{"compound": "Sn (100)/monolayer MoSe2 contact", "method": "r2SCAN+rVV10 with HSE06 band edges", "remark": "this method failed a lab check: a barrier's change between two contacts, against spectra", "n-SBH [eV]": 0.692, "p-SBH [eV]": 1.113}